First-principles data

Task: estimate the DFT-HSE06 result for the point defect $\mathrm{Pd_{Ag}}$ in chalcopyrite silver gallium disulfide (space group I$\bar{4}$2d, tetragonal) (12.5% Pd-doped).
Answer: computed width of the largest electronic gap close to E$_F$ 1.729 eV, computed HOMO-LUMO energy gap ΔE$_{HL}$ 1.729 eV, cell spin magnetic moment 1 μB and maximum site-projected spin moment 0.668 μB
Experimentally, undoped AgGaS2 (I-42d) has a band gap of 2.73 eV.

Q: What does DFT-HSE06 give for the point defect $\mathrm{Zn_{W}}$ in alpha-tungstia (space group P4/ncc, tetragonal) (1-in-8 replacement) (remark: doubtful: a hybrid seldom loses a moment, so this one has probably kept a false state from its start)?
A: The computed width of the largest electronic gap close to E$_F$ is 1.063 eV, the computed HOMO-LUMO energy gap ΔE$_{HL}$ is 0.000 eV, the cell spin magnetic moment is 0.000 μB and the maximum site-projected spin moment is 0.511 μB.
Experimentally, undoped WO3 (P21/c) has a band gap of 2.7 eV (indirect).

Q: What does r2SCAN0 give for the point defect $\mathrm{V_{As}}^{0}$ in monoclinic ordered Ga$_{0.5}$Al$_{0.5}$P$_{0.75}$As$_{0.25}$ (space group Pm, monoclinic) (32-atom supercell) (remark: doubtful: a hybrid seldom loses a moment, so this one has probably kept a false state from its start)?
A: The computed width of the largest electronic gap close to E$_F$ is 1.492 eV, the computed HOMO-LUMO energy gap ΔE$_{HL}$ is 0.000 eV, the cell spin magnetic moment is 0.000 μB and the maximum site-projected spin moment is 0.000 μB.

Q: What does DFT (LDA) give for monoclinic GeCu$_2$O$_4$ (space group C2/c, monoclinic) (remark: doubtful)?
A: The computed width of the largest electronic gap close to E$_F$ is 0.680 eV.

Task: estimate the HISS result for NiRhF6 (space group R-3) (remark: doubtful).
Answer: computed width of the largest electronic gap close to E$_F$ 3.092 eV

Task: estimate the HLE17 result for CsCdCl2Br (space group P4/mmm).
Answer: computed width of the largest electronic gap close to E$_F$ 2.374 eV and computed HOMO-LUMO energy gap ΔE$_{HL}$ 2.374 eV

Task: estimate the rVV10 result for Ga8Se3S5 (space group P3m1).
Answer: computed width of the largest electronic gap close to E$_F$ 0.686 eV and computed HOMO-LUMO energy gap ΔE$_{HL}$ 0.686 eV

Q: What does DFT-PBEsol give for Cs_K⁰ in Cs2RbK2CuSb2 (space group R-3m) (simulation box of 32 atoms)?
A: The computed width of the largest electronic gap close to E$_F$ is 1.057 eV and the computed HOMO-LUMO energy gap ΔE$_{HL}$ is 1.057 eV.

Task: estimate the ωB97X result for CsC2N5 (space group C2/c).
Answer: computed width of the largest electronic gap close to E$_F$ 10.62 eV and computed HOMO-LUMO energy gap ΔE$_{HL}$ 10.62 eV

Q: What does mTASK give for the point defect $\mathrm{V_{O}}^{0}$ (2-fold site) in trigonal ordered Cs$_{1.5}$Na$_{0.5}$MoO$_4$ (space group P$\bar{3}$m1, trigonal) (28-atom supercell)?
A: The computed width of the largest electronic gap close to E$_F$ is 3.048 eV and the computed HOMO-LUMO energy gap ΔE$_{HL}$ is 2.307 eV.

Task: estimate the revTPSS result for triclinic ordered Sn$_{0.375}$Ge$_{0.625}$Se$_{0.125}$Te$_{0.875}$ (space group P1, triclinic).
Answer: computed width of the largest electronic gap close to E$_F$ 0.294 eV and computed HOMO-LUMO energy gap ΔE$_{HL}$ 0.294 eV

Q: What does DD-RSH-CAM give for the point defect $\mathrm{Bi_{Te}}$ (site 1 of 3) in tetragonal ordered Hg$_{0.2}$Zn$_{0.8}$Te (space group I$\bar{4}$m2, tetragonal) (1-in-25 replacement)?
A: The computed width of the largest electronic gap close to E$_F$ is 1.255 eV and the maximum site-projected spin moment is 0.146 μB.

Task: estimate the DFT-HSE06 result for the point defect $\mathrm{Ca_{Zn}}$ (site 1 of 8) in trigonal zinc monosulfide (space group P3m1, trigonal) (1-in-24 replacement).
Answer: computed width of the largest electronic gap close to E$_F$ 3.305 eV and computed HOMO-LUMO energy gap ΔE$_{HL}$ 3.305 eV
When undoped ZnS (zinc blende, F-43m) is measured, the band gap is 3.7 eV.

Task: estimate the DFT (LDA) result for the point defect $\mathrm{Hf_{i}}^{0}$ in trigonal ordered Hf$_{0.5}$Zr$_{0.5}$S$_{1.75}$Se$_{0.25}$ (space group P3m1, trigonal) (48-atom supercell).
Answer: computed width of the largest electronic gap close to E$_F$ 0.231 eV and computed HOMO-LUMO energy gap ΔE$_{HL}$ 0.000 eV

Task: estimate the CAM-B3LYP result for monoclinic LaAuO$_3$ (lanthanum gold oxide) (space group P2$_1$/m, monoclinic).
Answer: computed width of the largest electronic gap close to E$_F$ 6.534 eV and computed HOMO-LUMO energy gap ΔE$_{HL}$ 6.534 eV

Task: estimate the DFT-HSE06 result for the point defect $\mathrm{Hg_{Al}}$ in double perovskite strontium aluminum niobate (1-in-4 replacement) (remark: doubtful).
Answer: computed width of the largest electronic gap close to E$_F$ 2.959 eV, cell spin magnetic moment 0.250 μB and maximum site-projected spin moment 0.066 μB